First-principles data

When a near-interface Si dangling-bond defect in HfO2/Si(001) (three Si neighbors) after substitution of B for the undercoordinated atom (0.6 Å into the Si from interface 1, the upper (001) face of Si against HfO2) is calculated with HSE06 (remark: one site in one model), the total spin magnetic moment (q = -1) is 1 μB, the shortest bond length of the B atom, to Si, charge state -1 is 2.014 Å, the partial charge of the boron atom from intrinsic atomic orbitals, charge state -1 is -0.72 e and the max. Hirshfeld spin per atom (B, q = -1) is 0.39 μB.
We ran HSE06 on interstitial H near the interface of SiO2 on Si(001) under 1.5% biaxial compression (5.7 Å into the amorphous SiO2 from interface 1, bonded to 1 O at charge +1, bonded to 1 Si at charge -1) (remark: one site in one model) and found that its total spin magnetic moment (q = +1) is 0.00 μB, its shortest bond length of the H atom, to O, charge state +1 is 1.052 Å and its partial charge of the hydrogen atom from intrinsic atomic orbitals, charge state +1 is 0.39 e.
We ran HSE06 on interstitial H atom in the vicinity of the a-HfO2/a-InGaZnO4 interface (1.7 Å into the amorphous HfO2 from interface 1, bonded to 1 O at charge +1, bonded to 1 O at charge -1) (remark: one site in one model) and found that its total spin magnetic moment (q = +1) is 0.00 μB, its shortest bond length of the H atom, to O, charge state +1 is 0.994 Å and its partial charge of the hydrogen atom from intrinsic atomic orbitals, charge state +1 is 0.38 e.
We ran HSE06 on a complex of fluorine with a Ge dangling bond (back-bonded to 2 Ge + 1 O) in the near-interface region of Al2O3 on Ge(001) (0.2 Å into the Ge from interface 2, the lower (001) face of Ge against Al2O3) (remark: one site in one model) and found that its total spin magnetic moment (q = 0) is 0.00 μB, its shortest bond length of the F atom, to Ge, charge state 0 is 1.718 Å and its partial charge of the fluorine atom from intrinsic atomic orbitals, charge state 0 is -0.46 e.
When Ga_In with added H near the a-HfO2/a-In2O3 interface (3.1 Å into the amorphous In2O3 from interface 1) is calculated with HSE06 (remark: one site in one model), the total spin magnetic moment (q = +2) is 1 μB and the max. Hirshfeld spin per atom (O, q = +2) is 0.70 μB.
When a Si vacancy near the interface of SiO2 on 4H-SiC(11-20) (5.3 Å into the 4H-SiC from interface 2, at a site bonded to 4 C) is calculated with HSE06 (remark: one site in one model), the total spin magnetic moment (q = -3) is 1 μB, the closest C–C distance across the vacancy at charge -3 is 3.29 Å and the max. Hirshfeld spin per atom (C, q = -3) is 0.56 μB.
We ran HSE06 on interstitial O atom in the vicinity of the a-Al2O3/a-InGa3Zn2O8 interface (1.6 Å into the amorphous InGa3Zn2O8 from interface 2, bonded to 1 O at charge +2, bonded to 2 Ga + 1 Zn at charge -2) (remark: one site in one model) and found that its total spin magnetic moment (q = -1) is 1 μB, its shortest bond length of the O atom, to Zn, charge state -1 is 1.995 Å, its partial charge of the oxygen atom from intrinsic atomic orbitals, charge state -1 is -0.66 e and its max. Hirshfeld spin per atom (O, q = -1) is 0.73 μB.
We ran HSE06 on interstitial O near the interface of Si4O5N2 on Si(001) (1.0 Å into the Si from interface 2, bonded to 2 Si at charge 0) (remark: one site in one model) and found that its total spin magnetic moment (q = 0) is 0.00 μB, its shortest bond length of the O atom, to Si, charge state 0 is 1.617 Å and its partial charge of the oxygen atom from intrinsic atomic orbitals, charge state 0 is -0.91 e.
We ran HSE06 on Ag_Sn in free-standing monolayer 1T-SnS2 (remark: such sites, shapes and spins missed their lab check) and found that its overall spin moment when the charge is -2 is 1 μB, its nearest-neighbor Ag–S distance in charge state -2 is 2.55 Å and its Bader (QTAIM) charge of the Ag atom, q = -2 is 0.57 e.
When oxygen adatom on a single layer of WSi2N4 in vacuum, with no substrate is calculated with HSE06 (remark: such sites, shapes and spins missed their lab check), the overall spin moment when the charge is +1 is 1 μB, the nearest-neighbor O–Si distance in charge state +1 is 1.64 Å, the elevation of the oxygen atom above the sheet's outer plane of atoms with charge +1 is 2.16 Å, the Bader (QTAIM) charge of the O atom, q = +1 is -0.89 e, the overall spin moment when the charge is 0 is 0.0 μB and the nearest-neighbor O–Si distance in charge state 0 is 1.52 Å.
When a Ga dangling bond (backed by three As) with added H near the interface of HfO2 on GaAs(110) (0.9 Å into the GaAs from interface 1, the upper (110) face of GaAs against HfO2) is calculated with HSE06 (remark: one site in one model), the total spin magnetic moment (q = 0) is 0.00 μB.
When an O vacancy near the interface of SiO2 on Si3N4 (0.2 Å into the amorphous Si3N4 from interface 1, at a site bonded to 2 Si) is calculated with HSE06 (remark: one site in one model), the total spin magnetic moment (q = 0) is 0.00 μB and the closest Si–Si distance across the vacancy at charge 0 is 2.43 Å.
We ran HSE06 on Se-decorated O vacancy near the interface of amorphous Al2O3 on amorphous InGaZnO4 (0.6 Å into the amorphous Al2O3 from interface 1) (remark: one site in one model) and found that its total spin magnetic moment (q = +2) is 0.00 μB, its shortest bond length of the Se atom, to O, charge state +2 is 1.829 Å and its partial charge of the selenium atom from intrinsic atomic orbitals, charge state +2 is 0.30 e.
We ran HSE06 on substitutional Ni on the Pd site in a freestanding pentagonal PdS2 monolayer (remark: such sites, shapes and spins missed their lab check) and found that its overall spin moment when the charge is 0 is 0.0 μB, its nearest-neighbor Ni–S distance in charge state 0 is 2.21 Å, its Bader (QTAIM) charge of the Ni atom, q = 0 is 0.60 e, its overall spin moment when the charge is -1 is 1 μB, its nearest-neighbor Ni–S distance in charge state -1 is 2.27 Å and its Bader (QTAIM) charge of the Ni atom, q = -1 is 0.54 e.
When W_In with added H near the a-HfO2/a-In3GaZn2O8 interface (6.6 Å into the amorphous In3GaZn2O8 from interface 1) is calculated with HSE06 (remark: one site in one model), the total spin magnetic moment (q = +3) is 1 μB and the max. Hirshfeld spin per atom (W, q = +3) is 0.77 μB.
We ran HSE06 on O-site C in free-standing BiOCl single layer (remark: such sites, shapes and spins missed their lab check) and found that its overall spin moment when the charge is +2 is 0.0 μB, its nearest-neighbor C–O distance in charge state +2 is 1.26 Å, its Bader (QTAIM) charge of the C atom, q = +2 is 0.36 e, its overall spin moment when the charge is +1 is 1 μB, its nearest-neighbor C–O distance in charge state +1 is 1.30 Å and its Bader (QTAIM) charge of the C atom, q = +1 is -0.02 e.
We ran HSE06 on an adatom of Sb on free-standing monolayer 1T-HfS2 (remark: such sites, shapes and spins missed their lab check) and found that its overall spin moment when the charge is -1 is 0.0 μB, its nearest-neighbor Sb–S distance in charge state -1 is 2.42 Å, its elevation of the antimony atom above the sheet's outer plane of atoms with charge -1 is 1.35 Å and its Bader (QTAIM) charge of the Sb atom, q = -1 is 0.06 e.
When oxygen vacancy near the a-Al2O3/a-In3GaZn2O8 interface (2.8 Å into the amorphous In3GaZn2O8 from interface 2, at a site bonded to 1 Ga + 1 In + 1 Zn) is calculated with HSE06 (remark: one site in one model), the total spin magnetic moment (q = +1) is 1 μB, the shortest Zn-In distance across the vacancy in charge state +1 is 3.00 Å and the max. Hirshfeld spin per atom (In, q = +1) is 0.29 μB.
When an N vacancy near the Si3N4/Al0.25Ga0.75N interface, polar faces of Al0.25Ga0.75N (5.3 Å into the amorphous Si3N4 from interface 2, the N face, (000-1), of Al0.25Ga0.75N against Si3N4, at a site bonded to 3 Si) is calculated with HSE06 (remark: one site in one model), the total spin magnetic moment (q = -1) is 0.00 μB and the closest Si–Si distance across the vacancy at charge -1 is 2.28 Å.
When Ni_Pt in free-standing monolayer 1T-PtSe2 is calculated with HSE06 (remark: such sites, shapes and spins missed their lab check), the overall spin moment when the charge is 0 is 0.0 μB, the nearest-neighbor Ni–Se distance in charge state 0 is 2.40 Å, the Bader (QTAIM) charge of the Ni atom, q = 0 is 0.48 e, the overall spin moment when the charge is -1 is 1 μB, the nearest-neighbor Ni–Se distance in charge state -1 is 2.41 Å and the Bader (QTAIM) charge of the Ni atom, q = -1 is 0.63 e.
When an isolated Mo atom dissolved in a-SiOₓ of composition x = 1.5 (charge +1, mean over cells) is calculated with r²SCAN (remark: the glass is a bond-switching model), the total magnetic moment in the initial state of migration is 3 μB, the shortest interatomic distance to Mo in the initial state of migration is 2.20 Å and the host strain energy at the start of the migration path is 1.81 eV.
When In-site Sb in free-standing InSe single layer is calculated with HSE06 (remark: such sites, shapes and spins missed their lab check), the overall spin moment when the charge is +2 is 0.0 μB, the nearest-neighbor Sb–Se distance in charge state +2 is 2.56 Å, the Bader (QTAIM) charge of the Sb atom, q = +2 is 0.81 e, the overall spin moment when the charge is +1 is 1 μB, the nearest-neighbor Sb–Se distance in charge state +1 is 2.59 Å and the Bader (QTAIM) charge of the Sb atom, q = +1 is 0.69 e.
When an O vacancy near the Al2O3/cation-terminated In0.5Ga0.5As(001) interface (3.3 Å into the amorphous Al2O3 from interface 2, the lower cation-terminated (001) face of In0.5Ga0.5As against Al2O3, at a site bonded to 3 Al) is calculated with HSE06 (remark: one site in one model), the total spin magnetic moment (q = 0) is 0.00 μB and the closest Al–Al distance across the vacancy at charge 0 is 2.61 Å.
We ran HSE06-D3(BJ) on r²SCAN+rVV10 geometries on one O atom on free-standing monolayer h-BN with a single B vacancy (at the transition state for passing through) (remark: a lower path may be missing) and found that its M_tot (spin) is 1 μB and its calculated zone-center energy gap in a periodic sheet of 71 atoms is 3.01 eV.
When substitutional defect Sb_W in an unsupported 2H-WS2 sheet one monolayer thick is calculated with HSE06 (remark: such sites, shapes and spins missed their lab check), the overall spin moment when the charge is -1 is 0.0 μB, the nearest-neighbor Sb–S distance in charge state -1 is 2.51 Å, the Bader (QTAIM) charge of the Sb atom, q = -1 is 1.64 e, the overall spin moment when the charge is -2 is 1 μB, the nearest-neighbor Sb–S distance in charge state -2 is 2.57 Å and the Bader (QTAIM) charge of the Sb atom, q = -2 is 1.46 e.
When B/SiO2 (one atom on a pristine free-standing hexagonal bilayer) (at the transition state for passing through) is calculated with HSE06-D3(BJ) on r²SCAN+rVV10 geometries, the M_tot (spin) is 1 μB and the calculated zone-center energy gap in a periodic sheet of 84 atoms is 2.24 eV.
We ran HSE06 on N-decorated O vacancy near the interface of amorphous SiO2 on amorphous InGaZnO4 (1.3 Å into the amorphous InGaZnO4 from interface 1) (remark: one site in one model; the passivant doesn't stay bonded at the defect) and found that its total spin magnetic moment (q = +3) is 2 μB, its shortest bond length of the N atom, to O, charge state +3 is 1.283 Å, its partial charge of the nitrogen atom from intrinsic atomic orbitals, charge state +3 is 0.00 e and its max. Hirshfeld spin per atom (N, q = +3) is 1.38 μB.
We ran HSE06 on an O vacancy near the interface of amorphous Al2O3 on β-Ga2O3(-201) (2.6 Å into the amorphous Al2O3 from interface 2, at a site bonded to 3 Al) (remark: one site in one model) and found that its total spin magnetic moment (q = +1) is 1 μB, its closest Al–Al distance across the vacancy at charge +1 is 2.85 Å and its max. Hirshfeld spin per atom (Al, q = +1) is 0.27 μB.
When interstitial H near the SiO2/Si0.5Ge0.5(001) interface, with the Si0.5Ge0.5 strained to Si (8.4 Å into the Si0.5Ge0.5 from interface 1, bonded to 1 Ge + 1 Si at charge +1, bonded to 1 Si at charge -1) is calculated with HSE06 (remark: one site in one model), the total spin magnetic moment (q = -1) is 0.00 μB, the shortest bond length of the H atom, to Si, charge state -1 is 1.617 Å and the partial charge of the hydrogen atom from intrinsic atomic orbitals, charge state -1 is -0.21 e.
When interstitial H atom in the vicinity of the a-Al2O3/a-InGaZn4O7 interface (1.5 Å into the amorphous Al2O3 from interface 2, bonded to 1 O at charge +1, bonded to 2 In at charge -1) is calculated with HSE06 (remark: one site in one model), the total spin magnetic moment (q = +1) is 0.00 μB, the shortest bond length of the H atom, to O, charge state +1 is 0.962 Å and the partial charge of the hydrogen atom from intrinsic atomic orbitals, charge state +1 is 0.37 e.
When an N vacancy near the interface of pseudomorphic Al0.25Ga0.75N on GaN(0001) (3.6 Å into the GaN from interface 2, the N face, (000-1), of GaN against Al0.25Ga0.75N, at a site bonded to 4 Ga) is calculated with HSE06 (remark: one site in one model), the total spin magnetic moment (q = +1) is 0.00 μB and the closest Ga–Ga distance across the vacancy at charge +1 is 3.20 Å.
We ran HSE06 on an undercoordinated Si atom with three Si neighbours near the interface of an Al-doped HfO2/SiO2 stack on Si(001) (0.7 Å into the Si from interface 1, the upper (001) face of Si against SiO2) (remark: one site in one model) and found that its total spin magnetic moment (q = +1) is 0.00 μB, its Si–Si bond length, the shortest bond of the Si atom, in charge state +1 is 2.276 Å and its partial charge of the silicon atom from intrinsic atomic orbitals, charge state +1 is 0.22 e.